compound	symmetry	system	theory	remark	result
Ba2HfO4	Pbam	holes	r²SCAN + spin-orbit coupling	-	Seebeck coefficient at 300 K (doping 1e+18 per cm³) 694 μV/K; Seebeck coefficient at 300 K (doping 1e+19 per cm³) 497 μV/K; Seebeck coefficient at 300 K (doping 1e+20 per cm³) 306 μV/K; Seebeck coefficient at 300 K (doping 1e+21 per cm³) 141 μV/K
triclinic C₆H₁₆O₄SSn	P-1	electrons in the conduction band	r²SCAN + spin-orbit coupling	-	Seebeck coefficient at 300 K (doping 1e+18 per cm³) -480 μV/K; Seebeck coefficient at 300 K (doping 1e+19 per cm³) -285 μV/K; Seebeck coefficient at 300 K (doping 1e+20 per cm³) -115 μV/K; Seebeck coefficient at 300 K (doping 1e+21 per cm³) -20 μV/K
hexagonal SrSnSi₃O₉	P-6c2	electrons in the conduction band	r²SCAN + spin-orbit coupling	-	Seebeck coefficient at 300 K (doping 1e+18 per cm³) -407 μV/K; Seebeck coefficient at 300 K (doping 1e+19 per cm³) -215 μV/K; Seebeck coefficient at 300 K (doping 1e+20 per cm³) -67 μV/K
tetragonal Ba₂Ca₂Bi₂Se	I4/mmm	valence-band holes	r²SCAN + spin-orbit coupling	The undoped crystal's own electrons and holes change the coefficient by 10 μV/K or more up to 10¹⁸ per cm³ at 600 K and up to 10¹⁹ at 900 K, and the second set's often at heavier doping and lower temperature too. Those values hang on the gap, and on giving electrons and holes the same relaxation time. r2SCAN usually makes a gap too narrow. HSE06 gives these bands a gap of 0.45 eV	Seebeck coefficient at 300 K (doping 1e+18 per cm³) 400 μV/K; Seebeck coefficient at 300 K (doping 1e+19 per cm³) 218 μV/K; Seebeck coefficient at 300 K (doping 1e+20 per cm³) 77 μV/K; Seebeck coefficient at 300 K (doping 1e+21 per cm³) 12 μV/K